{"formula": "adsorbed rhenium cluster of 5 atoms on single-layer WS₂", "case": "lowest-energy 2D structure, lying flat", "xc": "r2SCAN+rVV10", "d_min(Re-Re) in the cluster [Å]": 2.23, "shortest adsorbate–S(surface) distance [Å]": 2.29, "total Bader charge of the cluster [e]": 1.03, "ms of the cluster (Hirshfeld, net) [Bohr magnetons]": 1.1, "E_adh (vs. isolated cluster at its as-adsorbed geometry, positive if bound) [eV]": 4.46}
{"formula": "4-atom rhenium nucleus on the clean GaAs(110) surface", "case": "lowest-energy 3D or upright configuration", "xc": "r2SCAN+rVV10", "remark": "may include a change of the surface itself; an atom lies within the surface", "d_min(Re-Re) in the cluster [Å]": 2.33, "shortest adsorbate–As(surface) distance [Å]": 2.54, "total Bader charge of the cluster [e]": 0.59, "ms of the cluster (Hirshfeld, net) [Bohr magnetons]": 1.8, "E_adh (vs. isolated cluster at its as-adsorbed geometry, positive if bound) [eV]": 9.01}
{"formula": "adsorbed rhenium cluster of 6 atoms on single-layer MoTe₂", "case": "lowest-energy 2D structure, lying flat", "xc": "r2SCAN+rVV10", "d_min(Re-Re) in the cluster [Å]": 2.24, "shortest adsorbate–Te(surface) distance [Å]": 2.60, "total Bader charge of the cluster [e]": 0.32, "ms of the cluster (Hirshfeld, net) [Bohr magnetons]": 2.7, "E_adh (vs. isolated cluster at its as-adsorbed geometry, positive if bound) [eV]": 5.27}